Simulation summary

[harmonic transition-state theory on r2SCAN+rVV10//rev-vdW-DF2] dissociation of adsorbed CH2NH2 into adsorbed CH2NH and H on W(110) (remark: the same calculation in rev-vdW-DF2 missed its lab check on barriers): log10(k_1/s⁻¹), forward step, T = 200 °C = 4.6, log10(k_1/s⁻¹), forward step, T = 300 °C = 6.1, log10(k_1/s⁻¹), forward step, T = 400 °C = 7.1, log10 of the reverse rate coefficient in s⁻¹ per surface site at 300 °C, for unit coverages of the reacting species = -4.6
[r2SCAN with spin–orbit coupling + Boltzmann transport with a constant mean free path] cubic ReO3 (Pm-3m), r2SCAN structure (remark: the same calculation in r2SCAN missed its lab check): ordinary low-field Hall coefficient R_H at 295 K (negative for electrons) = -2.46 ×10⁻¹⁰ m³/C
[LAK on r2SCAN geometries] low-density a-InGaZnO4 (ρ = 5.24 g/cm³), O atom (neighbours Ga at 1.82 Å (which has 4 O), Ga at 1.91 Å (4 O), Ga at 1.92 Å (4 O); 1.84 Å from the defect) at an O vacancy (charge +2; the missing O was bonded to 1 In and 2 Ga; nearest metals Ga at 1.9 Å, Ga at 2.2 Å, In at 2.7 Å, Ga at 3.2 Å and Zn at 3.5 Å) (remark: such values missed their lab check; a learned potential made the glass): ¹⁷O QCC (C_Q) = 5.86 MHz, asymmetry parameter of the nuclear quadrupole interaction = 0.13
[LAK on r2SCAN geometries] a-InGaZnO (In:Ga:Zn = 10:1:1), In atom (with a share of the trapped electrons; neighbours O at 2.12, 2.19, 2.20, 2.23 and 2.29 Å; nearest metal Zn at 3.06 Å; 2.15 Å from the defect) at an O vacancy (charge 0; the missing O was bonded to 2 In and 1 Ga; nearest metals Ga at 1.8 Å, In at 2.1 Å, In at 2.6 Å, In at 3.1 Å and In at 3.2 Å) (remark: such values missed their lab check, which had only other elements; a learned potential made the glass; it may ionize in a larger cell): C_Q(¹¹⁵In) = -156 MHz, asymmetry parameter of the nuclear quadrupole interaction = 0.62
[optB88-vdW//rev-vdW-DF2] AlHCl2* → AlHCl* + Cl* on the Al-terminated Al3Ti(110) surface (remark: the same calculation in rev-vdW-DF2 missed its lab check): intrinsic activation energy of the surface step, from the adsorbed reactant = 0.33 eV, E_TS relative to the gas-phase reactant = -1.58 eV
[r2SCAN+rVV10] Sc-doped wurtzite GaN with Sc on 41.7% of cation sites, film orientation (0001), 0% biaxial strain, single quasi-random Ga28Sc20N48 supercell, mono-domain (remark: not checked against measurements): piezoelectric stress constant e33 = 1.99 C m⁻², piezoelectric stress constant e31 = -0.58 C m⁻², piezoelectric stress constant e15 = -0.24 C m⁻², clamped-film piezoelectric coefficient e31,f = -1.86 C m⁻²
[LAK on r2SCAN geometries] amorphous oxide of Ga and Zn in the atomic ratio 1:2, O atom (bonded to 2 Ga and 2 Zn; to 2 Ga and 1 Zn without the defect; 3.73 Å from the defect) at interstitial H (charge +1; as a hydroxyl; nearest metals Zn at 2.5 Å, Zn at 2.5 Å, Zn at 2.5 Å, Zn at 2.9 Å and Ga at 2.9 Å) (remark: such values missed their lab check; a learned potential made the glass; the sign means little, as η is near 1): ¹⁷O QCC (C_Q) = -1.63 MHz
[DFT-r2SCAN] tantalum(III) nitride (P-62m), V_Ta–H complex, most stable of the nonequivalent Ta vacancy sites (remark: not checked against measurements): log₁₀ c_v for 50% H trapping at 100 °C (c_v in vacancies per host atom) = -18.4, log₁₀ c_v for 50% H trapping at 400 °C (c_v in vacancies per host atom) = -10.5, log₁₀ c_v for 50% H trapping at 800 °C (c_v in vacancies per host atom) = -6.9
[DFT-r2SCAN] Mg at the Σ5 (210)[001] symmetric tilt grain boundary in fcc Rh, substituting on the most compressed Rh site, one solute atom per 0.81 nm² (remark: this method missed its lab check): E_seg vs. substitutional solute in bulk Rh (E_seg < 0: segregation favored) = -0.08 eV
[ωB97M-V//ωB97X-D3(BJ)] gas-phase dissociative ionization e⁻ + PH2Ph → PH2⁺ + Ph + 2 e⁻ (remark: not checked against measurements): E_th (thermochemical, 0 K) = 13.22 eV
[ωB97M-V/C-PCM//B3LYP-D4] aqueous reaction Zr(OH)3-OSi(OH)3 + F⁻ (Zr–O cleavage, Zr silicate cluster model), 3 additional explicit waters, etchant concentration 1 mol/L, via initial coordination of the entering group to the metal (remark: this method missed its lab check; the metal has fewer neighbors than in many solids, so may react far more easily than its film; the metal may hold too few waters; ωB97M-V's barriers on metals are below measured ones; forms with a further bridge, which can be much lower, were left out): activation free energy at 25 °C (largest rise from the reactants or any earlier minimum) = 60.6 kJ/mol, log10(k_Eyring/s⁻¹) per bond at 25 °C with 1 mol/L etchant = 2.2
[PBEsol + Boltzmann transport] Al-terminated CsCl-type NiAl(100) under a thin melt-quenched SiC layer, layer of 44 atoms per nm², mean of 2 samples, 131 Å² surface cell (remark: the same calculation in r2SCAN missed its lab check on pure metals; a learned potential made the layer): drift-momentum loss fraction 1 − p on electron scattering (specular = 0) = 0.716, thickness-normalised excess resistivity Δρ·d for one surface of a thick film = 8.21 μΩ cm nm
[DFT-r2SCAN] low quartz (silicon(IV) oxide), pair made of an As-for-Si substitution and a vacant O site, charge -1, atom: As with 3 O at 1.82 to 2.06 Å and 1 Si at 2.60 Å, part of the defect: ground-state q_Bader(As) = 1.47 e
[harmonic transition-state theory on RPBE//rev-vdW-DF2] surface reaction CH3C(O)CH2O(ads) + O(ads) → CH2C(O)CH2O(ads) + OH(ads) on Cu(111): common logarithm of the rate constant of the forward reaction in s⁻¹ per site, at 200 °C and unit coverages = 6.7, common logarithm of the rate constant of the forward reaction in s⁻¹ per site, at 300 °C and unit coverages = 7.5, common logarithm of the rate constant of the forward reaction in s⁻¹ per site, at 400 °C and unit coverages = 8.1, log10 of the reverse rate coefficient in s⁻¹ per surface site at 300 °C, for unit coverages of the reacting species = 11.6
[r2SCAN + Landauer transport] CsCl-type RuAl(110) / C11b MoSi2(110) junction, written bottom/top, 11:8 surface unit cells matched, mismatch strain up to 2.1%, each crystal twisted by 13° from the previous one (close-packed rows) (remark: this method missed its lab check on sharp joins of pure metals; an idealized interface; sensitive to the cell, as the crystal has few channels; it has moments that may be an artifact): specific resistance = 11.0 fΩ m², mean electron reflection coefficient for incidence from the bottom RuAl layer = 95.4 %, mean interface reflection probability for electrons from the upper MoSi2 = 42.8 %, area-normalised Landauer conductance, G/A = 0.06264 ×10¹⁵ S/m²
[DFT-PBEsol] non-polar Pbcn-phase Hf0.5Zr0.5O2:Sn (6.25% cation-site substitution) with uncompensated vacancies on 3.12% of the O sites, no applied stress, one SQS realization with cell contents Hf15Zr15Sn2O62 (remark: not checked against measurements): smallest pseudocubic lattice constant = 4.968 Å, intermediate pseudo-cubic cell parameter = 5.173 Å, pseudocubic long-axis length = 5.632 Å
[DFT-r2SCAN] gallium mononitride, pair made of an Al-for-Ga substitution and an interstitial H atom, in the q = -1 charge state (remark: such values missed their lab check): mean N 1s BE shift vs. defect-free bulk in the initial-state approximation (2 atoms 1.9 Å from the defect centre, lower-valued of 2 groups at this distance) = -0.97 eV, N 1s BE(defective) − BE(pristine), initial state only, single atom, higher-valued of 2 kinds of site at 1.9 Å from the defect centre = -0.72 eV, mean N 1s BE shift vs. defect-free bulk in the initial-state approximation (2 atoms 2.9 Å from the defect centre, lower-valued of 2 groups at this distance) = -0.55 eV, N 1s BE(defective) − BE(pristine), initial state only, single atom, higher-valued of 2 kinds of site at 2.9 Å from the defect centre = -0.52 eV, ΔE_B(N 1s) w.r.t. perfect bulk (initial-state approx., 1 atom, 3.0 Å from defect center) = -0.74 eV
[B2GP-PLYP-D3(BJ)//ωB97X-D3(BJ)] gas-phase ion-pair formation e⁻ + Zr(OMe)3 → Zr(OMe)2⁺ + OCH3⁻ + e⁻ (remark: not checked against measurements): E_th (thermochemical, 0 K) = 9.43 eV
[LC-ωPBE-D3(BJ)/SMD//B3LYP-D4 with no outer waters] coordination of the NCS⁻ anion to [Cu(H2O)4]⁺ in water to yield neutral [Cu(NCS)(H2O)3] and release one H2O, ligand, in any protonation state: thiocyanate (remark: the same calculation in ωB97M-V/SMD missed its lab check; the method's mean absolute error on like measurements is 8.8 log units): log₁₀ K_bind (25 °C) = 9.6
[ωB97M-V//ωB97X-D3(BJ)] the gas-phase dissociation ZnCl2(thf) → ZnCl(thf) + Cl, thf: tetrahydrofuran (remark: not checked against measurements): 0 K bond dissociation energy = 4.67 eV
[DFT-HSE06] indium monophosphide, P on the In site, minimum-energy configuration at every charge state: lowest principal value of the force dipole tensor at defect charge q = 0 (positive when it dilates the crystal) = -8.3 eV, middle principal value of the elastic dipole tensor P_ij at q = 0 (positive = expands the crystal) = -8.3 eV, maximum eigenvalue of the elastic dipole tensor P_ij for q = 0 (positive = expansive) = 1.3 eV
[HSE06 on r2SCAN+rVV10 geometries] polar orthorhombic (Pca21) HfO2 with Y on 6.25% of the cation sites and compensating vacancies on 1.56% of the O sites, (111) film at +3% biaxial strain, one quasi-random Hf30Y2O63 cell (remark: not checked against measurements): theoretical electronic band gap (counting any defect levels) = 5.10 eV
[r2SCAN-D4//PBE0-D3(BJ)] gas-phase reaction Fe(triaz)3 → Fe(triaz)2 + triaz, triaz: 1,3-diisopropyltriazenido (remark: not checked against measurements; the functionals disagree widely; a ground state's spin is unsure): bond dissociation energy at 298 K (as an enthalpy) = 229.1 kJ/mol
[PBEsol on r2SCAN+rVV10 geometries] perovskite cell of 8 CaTiO3 units with 5 of its titanium atoms replaced by zirconium, one quasirandom arrangement, vanishing stress tensor, sp. gr. P1, pseudocubic directions labeled so that a ≤ b ≤ c (remark: this method missed its lab check): ε_∞ along a = 5.13, b-axis optical permittivity = 4.99, high-frequency relative permittivity parallel to the c axis = 5.03
[ωB97M-V//ωB97X-D3(BJ)] SiCl3⁻ formation from gaseous Si(SiCl3)Cl by electron-induced ion-pair dissociation, leaving SiCl⁺ (remark: not checked against measurements): E_th (thermochemical, 0 K) = 6.70 eV
[r2SCAN-D4//PBE0-D3(BJ)] gas-phase reaction [Ti(SMe)4]2 → 2 Ti(SMe)4 (remark: not checked against measurements): enthalpy of dissociation at 298 K = 113.7 kJ/mol
[r2SCAN molecular dynamics] HfO2, recoiling O atom, monoclinic baddeleyite structure, axes a < b < c, β = 99°, bonded to 3 Hf, 192-atom cell at 0 K, kicked about 3° off the line of one of its bonds, away from that neighbour, 33° from pointing at a bonded neighbour, 112° from the c axis, on a line that passes 1.0 Å from the O atom 2.3 Å ahead (remark: this method missed its lab check in oxides; from the kinematics of one head-on collision with a free atom): minimum incident H ion energy to transfer the threshold displacement energy (any surviving defect) = 127 eV, minimum incident He ion energy to transfer the threshold displacement energy (any surviving defect) = 44.4 eV, minimum incident B ion energy to transfer the threshold displacement energy (any surviving defect) = 29.5 eV, minimum incident F ion energy to transfer the threshold displacement energy (any surviving defect) = 28.6 eV, minimum incident Ar ion energy to transfer the threshold displacement energy (any surviving defect) = 34.8 eV, minimum incident As ion energy to transfer the threshold displacement energy (any surviving defect) = 49.0 eV
[harmonic transition-state theory on rev-vdW-DF2] SiHCH3* ⟶ SiCH3* + H* at the Si-terminated (011) facet of RhSi (MnP structure type, lattice constants b < a < c) (remark: this method missed its lab check on barriers): log10(k_1/s⁻¹), forward step, T = 200 °C = 9.2, log10(k_1/s⁻¹), forward step, T = 300 °C = 9.8, log10(k_1/s⁻¹), forward step, T = 400 °C = 10.3, log10 of the reverse rate coefficient in s⁻¹ per surface site at 300 °C, for unit coverages of the reacting species = 9.6
[HSE06 ΔSCF on r2SCAN geometries] a-InGaZnO (In:Ga:Zn = 2:1:1), quenched sample no. 1, free of defects (remark: such values missed their lab check; a learned potential made the glass): Δ(ΔBE) vs. crystalline In2O3 (mean O 1s BE minus mean In 3d BE) = -0.03 eV, shift in the mean binding-energy separation (O 1s minus Ga 2p) with respect to crystalline β-Ga2O3 = -0.30 eV, Δ(ΔBE) vs. crystalline ZnO (mean O 1s BE minus mean Zn 2p BE) = -0.43 eV
[scalar-relativistic PBE0] isolated neutral Zr–Pd atom pair, lowest electronic state found, head-on collision, vs. center-of-mass energy (remark: not checked against measurements): closest-approach distance at 1 eV = 1.779 Å, closest-approach distance at 3 eV = 1.706 Å, closest-approach distance at 10 eV = 1.559 Å, closest-approach distance at 30 eV = 1.371 Å, closest-approach distance at 100 eV = 1.130 Å, closest-approach distance at 300 eV = 0.910 Å
[scalar-relativistic r2SCAN] an isolated pair of neutral Rh and Ag atoms, lowest electronic state found, relative to the separate atoms (remark: not checked against measurements): pair interaction energy at an interatomic distance of 0.8 Å = 573.6 eV, pair interaction energy at an interatomic distance of 0.9 Å = 344.4 eV, pair interaction energy at an interatomic distance of 1 Å = 215.3 eV, pair interaction energy at an interatomic distance of 1.1 Å = 138.3 eV, pair interaction energy at an interatomic distance of 1.2 Å = 89.46 eV, pair interaction energy at an interatomic distance of 1.3 Å = 57.69 eV
[DFT-r2SCAN] the asymmetric 46.8° grain boundary (1 -12 8)/(14 -3 2) (Σ19) in fcc Ir: largest interstitial void radius (void center to nearest nucleus) = 2.30 Å